Simulation summary

HfZrO4 (Pc), Al on Hf's site next to Sc on Hf's site, polar orthorhombic phase, Hf and Zr in alternate (001) planes, charge -1, spin 1/2, about C1 symmetry, nucleus: Al with 6 O at 1.91 to 2.01 Å, part of the defect, 1.91 Å from the atom with the most spin by DD-PBE0 on HSE06 geometries (remark: this charge is never the stable one) → e²qQ/h of ²⁷Al -3.85 MHz, integrated spin magnetization in the atom's Voronoi volume -0.009 electrons
aluminum nitride, Au_{Al} defect, charge +1, spin 3/2, about C3v symmetry, nucleus: Al with 4 N at 1.88 to 1.89 Å, 3.14 Å from the atom with the most spin, mean of 3 alike by DD-PBE0 on HSE06 geometries → e²qQ/h of ²⁷Al 3.57 MHz, integrated spin magnetization in the atom's Voronoi volume 0.004 electrons
alpha-aluminium oxide, Rh_{Al} defect, charge -2, spin 1, about C3 symmetry, nucleus: Al with 6 O at 1.81 to 2.08 Å, 2.75 Å from the atom with the most spin, mean of 3 alike by r2SCAN on HSE06 geometries → e²qQ/h of ²⁷Al -3.02 MHz, integrated spin magnetization in the atom's Voronoi volume -0.001 electrons
beta-silicon carbide, (Al_{Si}–Al_{Si}) defect complex, 3C polytype, charge -1, spin 1/2, about C2v symmetry, nucleus: Al with 4 C at 1.96 to 2.01 Å, part of the defect, 2.01 Å from the atom with the most spin, mean of 2 alike by HSE06 → e²qQ/h of ²⁷Al 8.78 MHz, electric field gradient asymmetry parameter 0.27, integrated spin magnetization in the atom's Voronoi volume 0.032 electrons, net s-electron spin within the atom's projector augmented-wave sphere -0.003 electrons, integrated p spin density inside the atomic PAW sphere 0.018 electrons, atomic d spin population ρd (PAW sphere) 0.011 electrons
hexagonal La2O3 (P-3m1), Al on La's site next to Ge on La's site, charge 0, spin 1/2, about C1 symmetry, nucleus: Al with 4 O at 1.77 to 1.86 Å, part of the defect, 3.21 Å from the atom with the most spin by r2SCAN on HSE06 geometries (remark: this charge is never the stable one) → e²qQ/h of ²⁷Al 10.5 MHz, integrated spin magnetization in the atom's Voronoi volume 0.005 electrons
MgO (Fm-3m), Al on Mg's site next to Sc on Mg's site, charge +1, spin 1/2, about C2v symmetry, nucleus: Al with 6 O at 1.93 to 1.99 Å, part of the defect, 3.02 Å from the atom with the most spin by PBEsol on HSE06 geometries → e²qQ/h of ²⁷Al 1.95 MHz, integrated spin magnetization in the atom's Voronoi volume 0.015 electrons
rutile stannic oxide (#136), (Al_{Sn}–Al_{Sn}) defect complex, charge 0, spin 1, about C1 symmetry, nucleus: Al with 6 O at 1.87 to 2.17 Å, part of the defect, 2.17 Å from the atom with the most spin by DD-PBE0 on HSE06 geometries → e²qQ/h of ²⁷Al -3.83 MHz, integrated spin magnetization in the atom's Voronoi volume -0.007 electrons
monoclinic hafnium dioxide, (Al_{Hf}–W_{Hf}) defect complex, charge 0, spin 1/2, about C1 symmetry, nucleus: Al with 6 O at 1.85 to 2.18 Å, part of the defect, 3.8 Å from the atom with the most spin by HSE06 → e²qQ/h of ²⁷Al -4.22 MHz, electric field gradient asymmetry parameter 0.49, integrated spin magnetization in the atom's Voronoi volume 0.001 electrons
anatase titania, (Al_{Ti}–N_{O}) defect complex, charge +1, spin 1/2, about Cs symmetry, nucleus: Al with 4 O at 1.77 to 1.89 Å and 1 N at 1.88 Å, part of the defect, 1.88 Å from the atom with the most spin by PBEsol on HSE06 geometries → e²qQ/h of ²⁷Al -7.81 MHz, integrated spin magnetization in the atom's Voronoi volume -0.001 electrons
argutite (germanium oxide), (Al_{Ge}–Ga_{Ge}) defect complex, charge -1, spin 1/2, about Cs symmetry, nucleus: Al with 6 O at 1.84 to 1.98 Å, part of the defect, 1.98 Å from the atom with the most spin by PBEsol on HSE06 geometries → e²qQ/h of ²⁷Al -3.50 MHz, integrated spin magnetization in the atom's Voronoi volume -0.005 electrons